In2Al2Ga2Te5Se [Cm]
functional: HSE06+D3
d_min(Ga–first shell): 2.429 Å
first-shell Ga bond distance (max.): 2.688 Å

monoclinic Al₂InGa₅As₇Sb [Pm, no. 6]
functional: DFT (r2SCAN)
d_min(Ga–first shell): 2.436 Å
first-shell Ga bond distance (max.): 2.507 Å

rhombohedral Ga₃AsTe₃ [R3m, no. 160], at p = 6 GPa
functional: DFT-PBEsol
remark: doubtful
d_min(Ga–first shell): 2.600 Å

orthorhombic AgCu₂GaS₄ [Pmn2₁, no. 31], -3% [001] uniaxial strain
functional: DFT (r2SCAN)
remark: doubtful: two programs disagree under PBEsol
d_min(Ga–first shell): 2.276 Å
first-shell Ga bond distance (max.): 2.299 Å